A surface O atom (bonded to O and 3 La; 2.3 Å below the adsorbate-free surface's top heavy atom; one of 2 alike) beside reacted H2O2 (split into 2 × OH (on La)) on pristine hexagonal La2O3(0001) (adsorbed at an areal density of 0.83/nm²) was studied in r2SCAN ΔSCF on r2SCAN+rVV10 geometries (remark: its lab check passed, but had no case like this; the substrate's O line converged slowly; other products may be lower), where its O 1s initial-state shift vs. the substrate line equals 2.50 eV.

Within r2SCAN ΔSCF on r2SCAN+rVV10 geometries, an O atom (in C10H10LaO3; bonded to O and C; one of 2 alike) of the adsorbed product of the step O-La(C5H5)2* + O3 → O-La(C5H5)(C5H5O3)* (earlier: LaCp3 binds at O-H and loses Cp as CpH) on α-cristobalite SiO2(101) with 4.9 single silanols per nm² (coverage 0.61 per nm²) (remark: its lab check passed, but had no case like this; the product may have lower forms) is found to have an O 1s initial-state shift vs. the substrate line of 1.10 eV.

Within r2SCAN ΔSCF on r2SCAN+rVV10 geometries, an O atom (bonded to C and Ti; one of 2 alike) of intact adsorbed Ti(OMe)4 on clean Cu(111) (adsorbed at an areal density of 1.14/nm²) (remark: not checked against measurements) is found to have an initial-state part of the O 1s shift (relative to O bonded to C and Ti in gaseous Ti(OMe)4, after adding the adsorbate-free surface's work function) of 1.50 eV.

An O atom (bonded to 2 Si at 1.64 to 1.66 Å with an angle of 137°; 1.7 Å from the defect's centre; 1.9 Å into the amorphous SiO2 from the interface) at a Si dangling bond (backed by two O and one Si) (charge 0; spin moment 1 μB; 1.4 Å into the amorphous SiO2 from the interface) in a stack of SiO2/Si(111) was studied in PBEsol ΔSCF on HSE06 geometries (remark: atoms' shifts narrowly missed their lab check; one small model of the interface), where its O 1s initial-state shift referenced to the same atom without the defect equals 0.19 eV and its core-hole screening contribution to the O 1s shift with respect to the same atom in the absence of the defect equals -0.35 eV.